We ran HSE on V3CrSe8 (R-3m) and found that its theoretical band gap is 0.0 eV.